Crystal; System; Theory; Nearest-neighbour I–Bi distance, charge state +1 [Å]; Displacement of I from the lattice site in charge state +1 [Å]
rhombohedral bismuth selenide; I replacing Se, at the 6c position, 3 × Bi at ⟨d⟩ = 2.85 Å; HSE06; 3.18; 0.23